{"formula": "amorphous mixed oxide of indium, gallium and zinc in the atomic proportions 1:3:6", "case": "Zn atom (with a share of the trapped electrons; neighbours O at 1.99, 2.13 and 2.15 Å; H at 2.20 Å; nearest metal Zn at 2.53 Å; 1.63 Å from the defect) at an O vacancy holding one H (charge -1; as H on metal; the missing O was bonded to 1 In, 1 Ga and 2 Zn; nearest metals Zn at 1.6 Å, Zn at 1.8 Å, Ga at 2.2 Å, In at 2.3 Å and Zn at 2.6 Å)", "xc": "LAK on r2SCAN geometries", "remark": "such values missed their lab check; a learned potential made the glass; it may ionize in a larger cell; metals trap two of the electrons, and in HSE06 such forms are almost never as stable as charge +1; the sign means little, as η is near 1", "nuclear quadrupole coupling constant C_Q of ⁶⁷Zn [MHz]": 22.5, "electric field gradient asymmetry parameter": 0.92}
{"formula": "amorphous In-Zn-O with In:Zn = 1:2", "case": "Zn atom (bonded to 4 O at 1.93 to 2.01 Å), defect-free, quenched sample 4", "xc": "r2SCAN with semicore states", "remark": "such values missed their lab check; a learned potential made the glass", "nuclear quadrupole coupling constant C_Q of ⁶⁷Zn [MHz]": -17.3}